When the nearest metal to an H on metal at interstitial H (charge -1) in a-In–Ga–Zn–O with cation ratio In:Ga:Zn = 3:1:2 is calculated with r2SCAN meta-GGA (remark: such values missed their lab check; a learned potential made the glass; some sites aren't minima in HSE06; some sites include a lasting rearrangement of the glass; most sites probably have a lower form), the magnitude of the ⁷¹Ga quadrupole coupling constant C_Q, averaged over 5 sites where the metal is Ga is 17.6 MHz, the lower end of the range of unsigned ⁷¹Ga quadrupole couplings C_Q at 5 such gallium sites is 7.9 MHz, the maximum magnitude of C_Q(⁷¹Ga) over 5 such Ga sites is 27.7 MHz and the site-to-site variation (1σ) in the magnitude of the ⁷¹Ga nuclear quadrupole coupling constant C_Q among 5 gallium sites is 7.7 MHz.
We ran HSE06 on r2SCAN geometries on a metal with a share of the trapped electrons at interstitial H (charge -1; with two electrons trapped on metals) in a-In–Ga–Zn–O with cation ratio In:Ga:Zn = 1:4:1 (remark: such values missed their lab check; a learned potential made the glass; some sites may ionize in a larger cell; most sites include a lasting rearrangement of the glass; most sites are probably less stable than at charge +1) and found that its magnitude of the ⁷¹Ga quadrupole coupling constant C_Q, averaged over 17 sites where the metal is Ga is 23.4 MHz, its lower end of the range of unsigned ⁷¹Ga quadrupole couplings C_Q at 17 such gallium sites is 10.2 MHz, its maximum magnitude of C_Q(⁷¹Ga) over 17 such Ga sites is 35.4 MHz and its site-to-site variation (1σ) in the magnitude of the ⁷¹Ga nuclear quadrupole coupling constant C_Q among 17 gallium sites is 7.4 MHz.
We ran r2SCAN meta-GGA on the nearest metal to an H on metal at an O vacancy holding one H (charge -1; with two electrons trapped on metals) in amorphous InGaZnO4 (cooled at 270 K/ps) (remark: such values missed their lab check; a learned potential made the glass; most sites may ionize in a larger cell; some sites aren't minima in HSE06; some sites include a lasting rearrangement of the glass; most sites are probably less stable than at charge +1) and found that its magnitude of the ⁷¹Ga quadrupole coupling constant C_Q, averaged over 14 sites where the metal is Ga is 21.7 MHz, its lower end of the range of unsigned ⁷¹Ga quadrupole couplings C_Q at 14 such gallium sites is 7.7 MHz, its maximum magnitude of C_Q(⁷¹Ga) over 14 such Ga sites is 39.0 MHz, its site-to-site variation (1σ) in the magnitude of the ⁷¹Ga nuclear quadrupole coupling constant C_Q among 14 gallium sites is 7.6 MHz and its average absolute ⁷¹Ga C_Q of the 4 Ga sites with 4 O bonds and 1 H bonds is 18.2 MHz.
We ran HSE06 on r2SCAN geometries on the nearest metal to an H on metal at an O vacancy holding one H (charge +1) in amorphous oxide of Ga and Zn in the atomic ratio 5:1 (remark: such values missed their lab check; a learned potential made the glass; some sites include a lasting rearrangement of the glass) and found that its magnitude of the ⁷¹Ga quadrupole coupling constant C_Q, averaged over 24 sites where the metal is Ga is 21.7 MHz, its lower end of the range of unsigned ⁷¹Ga quadrupole couplings C_Q at 24 such gallium sites is 8.8 MHz, its maximum magnitude of C_Q(⁷¹Ga) over 24 such Ga sites is 32.6 MHz and its site-to-site variation (1σ) in the magnitude of the ⁷¹Ga nuclear quadrupole coupling constant C_Q among 24 gallium sites is 6.3 MHz.